Computed values

Within GGA-PBE, CsO3Cl in No. 160 (+1.5% biaxial strain in (11-20), no Poisson relaxation) is found to have a total (electronic + ionic) dielectric constant of 7.1.